First-principles data

- rhombohedral SnRh4Sc3 (#166): r²SCAN interband ε2 at 0.5 eV 35, interband ε2 at 0.75 eV 38, interband ε2 at 1 eV 49, interband ε2 at 1.25 eV 27, interband ε2 at 1.5 eV 19, interband ε2 at 2 eV 13
- orthorhombic GaZnAg2Ca (#44): r²SCAN interband ε2 at 0.5 eV 63, interband ε2 at 0.75 eV 51, interband ε2 at 1 eV 28, interband ε2 at 1.25 eV 20, interband ε2 at 1.5 eV 26, interband ε2 at 2 eV 15
- Sc2Pd3 (Cmcm): r²SCAN interband ε2 at 3 eV 9.2, interband ε2 at 5 eV 11
- tetragonal Mo9W (#123): r²SCAN interband ε2 at 0.5 eV 19, interband ε2 at 0.75 eV 20, interband ε2 at 1 eV 21, interband ε2 at 1.25 eV 18, interband ε2 at 1.5 eV 21, interband ε2 at 2 eV 30
- tetragonal ZnZr8C4 (#87): r²SCAN interband ε2 at 0.5 eV 55, interband ε2 at 0.75 eV 39, interband ε2 at 1 eV 35, interband ε2 at 1.25 eV 24, interband ε2 at 1.5 eV 17, interband ε2 at 2 eV 13
- monoclinic ScTeSe4 (#12): r2SCAN+rVV10 interband ε2 at 0.5 eV 18, interband ε2 at 0.75 eV 9.7, interband ε2 at 1 eV 5.8, interband ε2 at 1.25 eV 4.2, interband ε2 at 1.5 eV 3.5, interband ε2 at 2 eV 5.8
- monoclinic GaZn3Au7 (#12): r²SCAN interband ε2 at 3 eV 5.6, interband ε2 at 5 eV 4.8
- tetragonal Ni4Sr2GeAs3 (#115): r²SCAN interband ε2 at 0.5 eV 59, interband ε2 at 0.75 eV 34, interband ε2 at 1 eV 28, interband ε2 at 1.25 eV 17, interband ε2 at 1.5 eV 13, interband ε2 at 2 eV 9.2